Crystal  Symmetry  Case  Functional  Remark  Result
CuS  P6_3/mmc, no. 194  -  rSCAN  doubtful: it includes the strain energy of another functional's geometry  total energy with respect to the C2/m structure 73.04 meV per atom
ordered GaP0.6As0.4  C2, no. 5  -2% equibiaxial strain in (010)  LDA  -  hole eff. mass (directional harmonic avg.) 0.160 m_e
ordered KSbTe0.5Se1.5  P1, no. 1  same cell size and shape as Rb2Sb2TeSe3  HSE06  -  calculated band gap Eg 1.98 eV
ordered Zn2Sn0.5Ge0.5O4  C2/m, no. 12  -  r2SCAN  -  formation energy from the elements -1.74 eV per atom
cinnabar-type HgSe  -  at p = 0.5 GPa  r²SCAN+D3(BJ)  -  ΔV/V -1.962 %
Ni2Pd3RuSi3  Amm2, no. 38  -  PBEsol  -  lowest ω_opt(Γ) (< 0 if imaginary) 89.86 cm⁻¹
C2H6Zn  P2_1/c, no. 14  at p = 1 GPa  HSE06+D3  doubtful  hole eff. mass (directional harmonic avg.) 1.559 m_e
Pb5Zn3Se4Te4  Cm, no. 8  same cell size and shape as Zn3Hg5Se4Te4  HSE06  -  calculated Eg^dir 0.952 eV; median optical excitation energy 3.228 eV